Calculated properties

Calculations on Ti substituting for Ru at the Σ5 (210)[001] symmetric tilt grain boundary in CsCl-type RuAl (one solute atom per 1.19 nm²) with GGA-PBEsol (remark: not checked against measurements) yield a segregation energy at the most stable site, relative to a substitutional site in bulk RuAl (negative = favorable segregation) of -1.91 eV.